DFT results

| formula | symmetry | method | result |
|---|---|---|---|
| hexagonal TaMn2 | P63/mmc | r2SCAN meta-GGA | electric field gradient (EFG) Vzz at tantalum nuclei -8.16 ×10²¹ V/m²; ηQ(Ta) 0.88; magnitude of the Ta quadrupole coupling constant 625 MHz; frequency of the uppermost Ta NQR line 123 MHz |
| triclinic K2TlAsF6 | P1 | r2SCAN meta-GGA | average Bader volume per K atom 20.7 Å^3; average Bader volume per Tl atom 32.5 Å^3; average Bader volume per As atom 15.1 Å^3; average Bader volume per F atom 16.6 Å^3 |